crystal  system  theory  remark  second-moment width √M2 of the full In, Ga and H ESR hyperfine envelope [mT]  overall ESR hyperfine broadening from In, Ga and H nuclei (standard deviation σ, single dominant nucleus excluded) [mT]  spin PR (fraction of the ~170-atom supercell)
a-InGaZnO4  O vacancy holding two H (charge +1; as two H on metals; the missing O was bonded to 2 In, 1 Ga and 1 Zn; nearest metals In at 2.1 Å, Zn at 2.2 Å, Ga at 2.3 Å, In at 2.7 Å and Zn at 3.1 Å)  r2SCAN  not checked against measurements; a learned potential made the glass; the structure isn't a minimum in HSE06; this form is never the stable one in HSE06  22.7  16.7  0.038